crystal & theory & remark & ideal work of separation (W$_{sep}$) [J m-2] \\
\hline
cubic PdCu$_3$(100)/orthorhombic FeP$_2$(101) stack & r2SCAN+rVV10 & this method failed a lab check: work of separation & 3.17 \\
orthorhombic TiSi(110)/hexagonal K$_3$Sb(10$\bar{1}$1) stack & r2SCAN+rVV10 & this method failed a lab check: work of separation & 0.82 \\
Pm-3m AuZn(100) on P21 HfZrO4(001) [ferroelectric hafnia (100)] & r2SCAN+rVV10 & this method failed a lab check: work of separation & 1.17 \\
cubic CoSi$_2$(111)/thortveitite-type In$_2$Si$_2$O$_7$(110) stack & r2SCAN+rVV10 & this method failed a lab check: work of separation & 1.77 \\